Computed values

Crystal, Symmetry, Theory, Result
Bi2CuSbO6, P2_1/c, r2SCAN meta-GGA, rigidity modulus 37.9 GPa; E-modulus 97.5 GPa; Poisson's ratio 0.28; crystallographic density Dx 8.50 g cm⁻³; inverse volume compressibility 58.7 GPa; universal elastic anisotropy index 2.3
Na2Ti2As2O, I4/mmm, r2SCAN shifted to the HSE06 gap, "calculated optical absorption onset relative to Eg 0.19 eV; E_onset (direct absorption, α = 10/μm) 0.61 eV; coefficient of direct absorption for 589 nm light 28 per μm; maximum theoretical PV efficiency for a 0.5-micrometer-thick absorber (direct absorption only) 4.7 %"
Ba8GaN2, C2/m, r2SCAN+rVV10, abs(CQ) for N 0.206 MHz; highest N NQR frequency 0.191 MHz
Ni15PtAl4, P4/mmm, r2SCAN meta-GGA, g(EF) 0.76 per eV per atom
RbCaCrCl6, P-31c, HSE06 hybrid DFT, largest unsigned sphere-projected magnetic moment among chromium sites 2.78 Bohr magnetons
Ba2LaGaSe5, Cmc2_1, r2SCAN+rVV10, Ga 4s-band center vs. VBM (occupied states) -6.70 eV; number of electrons in occupied 4p states per Ga atom 1.8; number of electrons in occupied 4p states per Se atom 4.9; Se 4p-band center vs. VBM (occupied states) -1.45 eV
La2AlSn8, P4/mmm, r2SCAN meta-GGA, abs(CQ) for Al 1.81 MHz; highest Al NQR frequency 0.542 MHz
Pb3Po2Br2, C2/m, r2SCAN with spin–orbit coupling, band gap Eg including spin-orbit coupling (r2SCAN) 0.00 eV